First-principles data

Calculations on ZrCl4 in P2/c (+1.5% biaxial strain in the (010) plane, other dimensions held) with PBE+D3(BJ) yield an E_strain of 0.643 meV per atom and a mean biaxial stress (tension positive) of 0.424 GPa.

With DFT-LDA, we obtain for an isolated sheet of SnBiSbTe4 a CBM depth below vacuum of 4.68 eV.

With GGA-PBE, we obtain for BeMg3O4 in Cm an electron band mass of 0.37 m0.

Calculations on Hg2Zn2S3Se in P3m1 (+1.2% biaxial strain in the (11-20) plane) with GGA-PBE yield an E_strain of 1.809 meV per atom and a mean biaxial stress (tension positive) of 1.065 GPa.